Simulation summary

near-interfacial V_O in an amorphous HfO2/In2O3 bilayer, both layers amorphous, 2.0 Å into the amorphous HfO2 from interface 1, total charge +2, reaction: H in the O vacancy + H on a nearby anion → the vacancy + H2 by HSE06 + transition-state theory with a kT/h prefactor (remark: one path at one site in one model; the H2 is bound to the site; not checked against measurements) => log10 k_f (k_f in s⁻¹, ZPE-corrected) at 125 °C 1.1, log10 k_f (k_f in s⁻¹, ZPE-corrected) at 400 °C 6.1
Ta in No. 229, isolated 1.17 nm thick (110) slab, slab of 5 atomic layers, ordered Cl adlayer (6.5 atoms/nm²) on the top surface by r2SCAN => z(Cl) − z(highest film atom) 1.84 Å, minimum distance between adsorbed Cl and its nearest Ta neighbor 2.57 Å